complex of Mo(C2H5)Cl3 with Al(C2H5)2Cl formed when MoCl4 and Al(C2H5)3 exchange ligands in the gas phase, triplet | ωB97X-D3(BJ) | Mo-Cl distance (bond that the reaction breaks) 2.52 Å | Mo-Cl Mayer bond order (bond that the reaction breaks) 0.56 | Al-C distance (bond that the reaction breaks) 4.71 Å | Al-C Mayer bond order (bond that the reaction breaks) 0.00 | Mo-C distance (bond that the reaction forms) 2.06 Å | Mo-C Mayer bond order (bond that the reaction forms) 1.08
MoCl4 + CH3CH2OH → Mo(CH3CH2O)Cl3 + HCl (gas-phase protonolysis) | ωB97X-D3(BJ) | Mo-Cl distance (reacting bond in the first reactant) 2.22 Å | Mo-Cl Mayer bond order (reacting bond in the first reactant) 1.12 | Hirshfeld charge on the Mo in the first reactant 0.61 e | H-O distance (reacting bond in the second reactant) 0.96 Å | H-O Mayer bond order (reacting bond in the second reactant) 0.98